Computed values

Compound	Space group	Case	Method	Remark	Result
In₉Mg₂Sr	No. 123	neutral In-on-Mg antisite (In_{Mg}), 24-atom cell	r2SCAN-L	-	density of states within about 0.4 eV of the Fermi level 0.443 states/eV per atom
BiPd₁₄Zr	No. 123	neutral N at an interstitial site (Nᵢ), 32-atom cell	HSE06	-	density of states within about 0.4 eV of the Fermi level 0.483 states/eV per atom
paramontroseite VO₂	No. 62	H atom occupying an O lattice site (H_{O}) (site 1 of 2), 1 in 16	MS-B86bl	-	density of states within about 0.4 eV of the Fermi level 0.379 states/eV per atom; spin polarisation near the Fermi level 99.93 %; net spin moment of the cell 9 μB; largest spin moment on one atom 1.258 μB
Hf₃Ge₂	No. 127	Au atom occupying a Hf lattice site (Au_{Hf}) (6-fold site), 1 in 18	LDA	-	density of states within about 0.4 eV of the Fermi level 0.620 states/eV per atom
δ-MoN	No. 186	-	LDA	-	density of states within about 0.4 eV of the Fermi level 0.395 states/eV per atom
BiZn₂Y₅	No. 140	-	HSE06	-	density of states within about 0.4 eV of the Fermi level 0.617 states/eV per atom
Cr₇Ge	No. 123	middle pair	PBEsol	doubtful	density of states within about 0.4 eV of the Fermi level 0.710 states/eV per atom; spin polarisation near the Fermi level -8.71 %; net spin moment of the cell 3.43 μB; largest spin moment on one atom 0.907 μB; interaction energy of the pair (negative for attraction) 0.113 eV
La₄Sb₃O₄	No. 5	neutral La vacancy (V_{La}) (site 3 of 3), 33-atom cell	HISS	-	density of states within about 0.4 eV of the Fermi level 0.159 states/eV per atom
NiZr₃Hf₃Sb₂	No. 157	neutral Sb vacancy (V_{Sb}), 27-atom cell	r2SCAN+SOC	-	density of states within about 0.4 eV of the Fermi level 0.833 states/eV per atom
Pt₂Ta₂ZrSe₁₀	No. 164	-	OFR2	-	density of states within about 0.4 eV of the Fermi level 0.296 states/eV per atom
Ni₄La₂GeSi₃	No. 115	neutral Ge-on-Si antisite (Ge_{Si}) (4-fold site), 30-atom cell	PBEsol	-	density of states within about 0.4 eV of the Fermi level 0.643 states/eV per atom
Mo₅W₇	No. 65	-	r2SCAN-L	-	density of states within about 0.4 eV of the Fermi level 0.549 states/eV per atom
Ti2W	P-3m1	Nb substituting for Ti, 1 in 36	HSE12s	doubtful: the cells may differ in a second way, such as a distortion that only some of them made, so their differences needn't come from the stated change	density of states within about 0.4 eV of the Fermi level 1.052 states/eV per atom
Ta₃Ba₂NaO₉	No. 164	neutral Ta interstitial (Taᵢ), 30-atom cell	TASK	-	density of states within about 0.4 eV of the Fermi level 0.208 states/eV per atom
pyrochlore Ru₂Ca₂O₇	-	Li atom occupying a Ca lattice site (Li_{Ca}), 1 in 8	HSE06	doubtful: the cell isn't fully relaxed	density of states within about 0.4 eV of the Fermi level 0.360 states/eV per atom
Al₂VTi₄C₃	No. 166	B atom occupying a C lattice site (B_{C}) (next to 3 Ti and 3 V), 1 in 12	HSE06	-	density of states within about 0.4 eV of the Fermi level 0.269 states/eV per atom
PtLaGe₂	No. 11	neutral La vacancy (V_{La}), 32-atom cell	HSEsol	-	density of states within about 0.4 eV of the Fermi level 0.345 states/eV per atom
Zr2BTe	P63/mmc	Br substituting for Te, 25% Br	PBEsol	-	density of states within about 0.4 eV of the Fermi level 0.421 states/eV per atom
Pd₂PtHfTe₈	No. 156	neutral Te vacancy (V_{Te}) (site 1 of 8), 36-atom cell	r2SCAN-L	-	density of states within about 0.4 eV of the Fermi level 0.403 states/eV per atom
Hf₈C₅N₃	No. 166	-	HSE06	-	density of states within about 0.4 eV of the Fermi level 0.166 states/eV per atom
Cu₂YMg₂Ge₂	No. 166	In atom occupying a Ge lattice site (In_{Ge}), 1 in 8	LDA	-	density of states within about 0.4 eV of the Fermi level 0.245 states/eV per atom
Al₃Ir	No. 194	Cd atom occupying an Ir lattice site (Cd_{Ir}), 25% Cd	PBEsol	doubtful: the cells may differ in a second way, such as a distortion that only some of them made, so their differences needn't come from the stated change	density of states within about 0.4 eV of the Fermi level 0.286 states/eV per atom
In₄N₂PAs	No. 156	-	HISS	-	density of states within about 0.4 eV of the Fermi level 0.053 states/eV per atom
Pd₃V₂	No. 139	Ni atom occupying a Pd lattice site (Ni_{Pd}) (next to 4 Pd and 8 V), 1 in 15	r²SCAN	-	density of states within about 0.4 eV of the Fermi level 0.933 states/eV per atom
TiZr₂C₃	No. 139	neutral Zr vacancy (V_{Zr}), 30-atom cell	r2SCAN+SOC	-	density of states within about 0.4 eV of the Fermi level 0.262 states/eV per atom
V₃Ag₂S₆Te	No. 189	Cu atom occupying an Ag lattice site (Cu_{Ag}), 1 in 6	PBEsol	-	density of states within about 0.4 eV of the Fermi level 0.439 states/eV per atom
ZnPt₄Sc₂Si₃	No. 115	neutral Pt interstitial (Ptᵢ), 30-atom cell	LDA	-	density of states within about 0.4 eV of the Fermi level 0.573 states/eV per atom
LuNiGa2	Cmcm	-	PBEsol	-	density of states within about 0.4 eV of the Fermi level 0.394 states/eV per atom; shear modulus (Hill average) 64.27 GPa; Young's modulus (Hill average) 162.1 GPa; Poisson's ratio (Hill average) 0.261; longitudinal speed of sound in a polycrystal 4.523 km/s; transverse speed of sound in a polycrystal 2.573 km/s
ScB₂C	No. 51	P atom occupying a C lattice site (P_{C}), 1 in 8	PBEsol	-	density of states within about 0.4 eV of the Fermi level 0.238 states/eV per atom
ZnCuLaMg	No. 216	Ca atom occupying a Mg lattice site (Ca_{Mg}), 1 in 8	r²SCAN	-	density of states within about 0.4 eV of the Fermi level 0.535 states/eV per atom
InGa3B2As6	Pm	P substituting for As (site 3 of 6), 1 in 12	GAM	-	density of states within about 0.4 eV of the Fermi level 0.051 states/eV per atom
Cu₃AgSr₂As₄	No. 115	-	v2-sregTM	-	density of states within about 0.4 eV of the Fermi level 0.339 states/eV per atom